First-principles data

Q: What does r²SCAN+rVV10 give for a sodium adatom on rhodium (110) (remark: this method missed its lab check on metal adatoms; the slab's magnetism may be an artefact)?
A: The energy change on adsorbing an isolated atom on the surface (negative if bound) is -2.506 eV.

Q: What does r²SCAN+rVV10 give for a sodium adatom on tantalum (110) (remark: this method missed its lab check on metal adatoms)?
A: The energy change on adsorbing an isolated atom on the surface (negative if bound) is -2.429 eV.